First-principles data

Q: What does PET-OMat-S (machine-learned potential) give for MoPtCo6 (P4/mmm) (remark: without LO-TO splitting)?
A: The highest optical phonon frequency at Γ is 227 cm^-1.

Task: estimate the PET-OMat-S (machine-learned potential) result for CaMg2Ge2 (I4/mmm) (remark: without LO-TO splitting).
Answer: highest optical phonon frequency at Γ 278 cm^-1